Crystal & Space group & Method & Nearest-neighbour Cu–S distance [Å] & Nearest-neighbour Cu–Se distance [Å] \\
\hline
Cu6Se2S & C2/m & r2SCAN & 2.21 & 2.33 \\